Calculated properties

CsCl-type NiAl Σ3 (111)[1-10] symmetric tilt boundary with Sn replacing Ni, 1.76 solute atoms/nm² by PBEsol (remark: not checked against measurements) → energy of segregation from the same kind of site in bulk NiAl to the most stable site (negative if bound) -1.28 eV